surface decomposition of SiClI3* to SiClI2* + I* on the Si termination of TaSi2(10-12)
functional: r2SCAN+rVV10//rev-vdW-DF2
remark: the same calculation in rev-vdW-DF2 missed its lab check
activation barrier from the adsorbed reactant: 0.21 eV
energy of the transition state relative to the gas-phase reactant: -0.48 eV

bare Ru(0001), (cyclopentadienyl)tris(dimethylamido)hafnium adsorbed on a full inhibitor layer of benzotriazole (bound by benzotriazole → C6H5N3*; 1.9 per nm²), less one molecule per cell,, 1.57 nm² cell
functional: r2SCAN+rVV10
remark: not checked against measurements
molecular adsorption energy (negative if bound): -1.73 eV

antipolar Pbca phase of HfO2 with 3.12% cation-site Al and 1.56% anion-site F substitution, stress-free, one quasi-random Hf31AlO63F cell
functional: HSE06 on r2SCAN+rVV10 geometries
remark: not checked against measurements
energy relative to the polar Pca21 phase: -2.2 meV per formula unit

Al solute at the Σ9 (221)[1-10] STGB in fcc Cu, substituting for Cu, 5.21 solute atoms per nm²
functional: PBEsol + Landauer transport
remark: the same calculation in r2SCAN missed its lab check on pure metals' clean boundaries; the solute hardly binds there; the solute's site lies off the boundary plane; may not be converged
specific resistance added to the clean boundary's: 0.058 fΩ m²
specific resistance: 0.304 fΩ m²
mean electron reflection probability: 25.8 %
Landauer conductance per area: 0.8465 ×10¹⁵ S/m²